DFT results

With HSEsol, we obtain for HfZrTi2S4Se4 [C2/m] an electron effective mass m* of 0.45 m_0.

With HLE17, we obtain for SnHgSe2 [R3m] an electron effective mass m* of 0.57 m_0.

With PBEsol, we obtain for K3InBr4 [I4/mmm] an electron effective mass m* of 0.39 m_0.

Calculations on Mo4S3Te5 [Cm] with r2SCAN+rVV10 yield an electron effective mass m* of 0.85 m_0.

Calculations on Sb2ScAlO6 [R3m] with OFR2 yield an electron effective mass m* of 0.51 m_0.

Calculations on MgTl2SiTe4 [I-42m] with r2SCAN yield an electron effective mass m* of 0.42 m_0.

With r2SCAN+D3(BJ), we obtain for a sheet of In2S3 [Cmc21] (2 layers) an electron effective mass m* of 0.23 m_0.

Calculations on Hf4PtS10 [C2/m] with LDA (remark: doubtful) yield an electron effective mass m* of 0.87 m_0.

With r2SCAN, we obtain for CdZn2SeTe2 [I-4m2] an electron effective mass m* of 0.10 m_0.

Calculations on ZnAs2F12 [P-1] with rVV10 yield an electron effective mass m* of 0.75 m_0.

Calculations on SrPtO3 [R-3] with HSE06 yield an electron effective mass m* of 3.06 m_0.

With GAM, we obtain for Ba6MoW3O18 [R3] an electron effective mass m* of 5.37 m_0.